{"compound": "Pb2SnO4", "space_group": "Pmc2_1", "method": "GGA-PBEsol", "computed band gap [eV]": 0.55}